crystal	space group	case	functional	remark	result
MoCoGa	I4mm	neutral Co vacancy, 27-atom cell	PBEsol	-	average outward movement of the atoms coordinating the defect site -0.031 Å; max. displacement of host atoms 0.115 Å
Ga8 S2 Se5 Te1	P3m1	neutral S antisite on the Ga site (site 7 of 8), 48 atoms per supercell, pure elements as reference	r²SCAN+rVV10	doubtful: it includes the strain energy of another functional's geometry	formation energy 2.60 eV
L12 Pt3In	Pm-3m	(111) surface, 4.6 Å film	HSE06	-	electron work function 5.00 eV
Li2 N2 U1	P-3m1	(11-20) surface plane, t_film = 3.4 Å	PBEsol	-	E_surf 1.17 J/m2
As1 Ir1 O1 Y1	P4/nmm	-	vdW-DF2	-	N(E) within ~0.4 eV of EF 0.387 states/eV per atom
Hf2Ir2CoNiAl2	P-4m2	Pt substituting for Ir (site 1 of 2), 1 in 8	r²SCAN+rVV10	doubtful	N(E) within ~0.4 eV of EF 0.362 states/eV per atom; spin polarization P close to the Fermi level 33.96 %; M_tot per cell 5.379 Bohr magnetons; maximum local spin moment 1.480 Bohr magnetons
Al1 Ge2 Pt7	I4/mmm	(100) surface plane, t_film = 4.0 Å	N12	doubtful: it includes the strain energy of another functional's geometry	E_surf 1.69 J/m2
Ag6 Ge1 Si1 Te8	Pm	-	HSE06	-	N(E) within ~0.4 eV of EF 0.400 states/eV per atom
NaLiScSbS4	P2/m	-	LDA (VWN)	-	hole effective mass mh* harmonically averaged over directions 0.294 m₀
O3 Si1 Zn1	Pnma	In-for-Si substitution, with 25% indium	WC	-	M_tot per cell 0.903 Bohr magnetons; maximum local spin moment 0.227 Bohr magnetons
Fe1 La1	R-3m	-	PBEsol	without LO-TO splitting	ω_max(Γ) 286 cm⁻¹
Bi1 Ca1 K1 O5 Sr1	Imm2	-	mBEEF	doubtful: it includes the strain energy of another functional's geometry	enthalpy of formation -2.14 eV atom⁻¹
Rh1 Sn1 Zr1	P-62c	Pb-for-Sn substitution, sublattice concentration 1/12	HSE06	-	N(E) within ~0.4 eV of EF 0.271 states/eV per atom
Ir1 Pt8	I4/mmm	(001) surface plane, t_film = 7.8 Å	optPBE-vdW	-	electron work function 5.84 eV
CsAlSe2	Ama2	Pb substituting for Al, 1 in 8	r²SCAN0	-	calculated widest band gap in the vicinity of the Fermi level 2.341 eV; calculated energy of the lowest unoccupied state relative to the highest occupied state 1.922 eV; M_tot per cell 1 Bohr magnetons; maximum local spin moment 0.225 Bohr magnetons
stannite-type Cu2HgSiTe4	-	Br-for-Te substitution, sublattice concentration 1/16	r2SCAN	-	calculated widest band gap in the vicinity of the Fermi level 0.297 eV; calculated energy of the lowest unoccupied state relative to the highest occupied state 0.000 eV
Hf2 O8 Ti1 V1	Imm2	-	r2SCAN	-	magnetic moment 0.08 μB per atom
Al3 Hf2 Ti2	Cmmm	neutral Hf antisite on the Ti site, periodic cell with 28 atoms	mBEEF	-	N(E) within ~0.4 eV of EF 0.553 states/eV per atom
Ca1 Mg4 Pd2	P42/mnm	-	r2SCAN	-	N(E) within ~0.4 eV of EF 0.408 states/eV per atom
DyAl3B4O12	R32	neutral O vacancy (site 1 of 3), 40-atom cell	r²SCAN+SOC	-	M_tot per cell 9.914 Bohr magnetons; maximum local spin moment 4.694 Bohr magnetons; magnitude of the largest atomic orbital magnetic moment 0.775 Bohr magnetons
Ba3Cr2O8	R-3m	La substituting for Ba (10-fold site), 1 in 6	PBEsol	-	N(E) within ~0.4 eV of EF 0.387 states/eV per atom; spin polarization P close to the Fermi level 99.03 %; M_tot per cell 5 Bohr magnetons; maximum local spin moment 1.096 Bohr magnetons
Ag1 Cu3 P4 Sr2	C222	Ni-for-Cu substitution (5-fold site), sublattice concentration 1/9	BEEF-vdW	-	N(E) within ~0.4 eV of EF 0.376 states/eV per atom
Mg2 Si1 Sn1 Sr1	I4mm	-	HSE06	-	N(E) within ~0.2 eV of EF 0.223 states/eV per atom
Ga2 S2 Se1	I41md	-	r2SCAN	-	a 6.900 Å; lattice parameter c 10.47 Å; ρ 3.765 g/cm^3; average nearest-neighbor distance ⟨dNN⟩ 2.302 Å; average distance from Ga to its 4 nearest neighbors 2.332 Å